Simulation summary

Within RPBE + transition-state theory with a kT/h prefactor, a Si DB backed by three O atoms near the Si0.5Ge0.5(001)/SiO2 interface, Si0.5Ge0.5 strained to Si (3.6 Å into the amorphous SiO2 from interface 2, total charge 0, reaction: Si• + H2S → Si-SH + H) (remark: one path at one site in one model; an end point may not be fully relaxed; no saddle lies above both ends; not checked against measurements) is found to have a log10(k_f/s⁻¹) with zero-point energy correction at 125 °C of 10.9 and a log10(k_f/s⁻¹) with zero-point energy correction at 400 °C of 11.9. an O-vacancy defect near the SiO2/Si(001) interface, structure 3 (0.9 Å into the Si from interface 1, total charge 0, reaction: Si-Si + H2 → Si-H + H-Si) was studied in RPBE + transition-state theory with a kT/h prefactor (remark: one path at one site in one model; not checked against measurements), where its log10(k_f/s⁻¹) with zero-point energy correction at 125 °C equals -6.4, its log10(k_f/s⁻¹) with zero-point energy correction at 400 °C equals 1.7, its base-10 logarithm of the reverse rate constant (s⁻¹) including zero-point energy at 125 °C equals -8.3 and its base-10 logarithm of the reverse rate constant (s⁻¹) including zero-point energy at 400 °C equals 0.6.